First-principles data

r²SCAN on HSE06 geometries run on wurtzite GaN, W in an interstitial position, charge +2, spin 1, about Cs symmetry, nucleus: Ga with 4 N at 1.92 to 1.97 Å, 3.29 Å from the atom with the most spin, mean of 2 alike (remark: the sign means little, as η is near 1) finished: quadrupole coupling eQVzz/h of ⁶⁹Ga = 12.5 MHz
DD-PBE0 on HSE06 geometries run on β-Ga2O3 (C2/m), Li on Ga's site, charge 0, spin 1, on the Ga site with 4 O at a mean 1.84 Å, about C1 symmetry, nucleus: Ga with 4 O at 1.82 to 1.89 Å, 3.54 Å from the atom with the most spin finished: quadrupole coupling eQVzz/h of ⁶⁹Ga = -24.5 MHz, net spin on the atom (in its Voronoi cell) = -0.006 electrons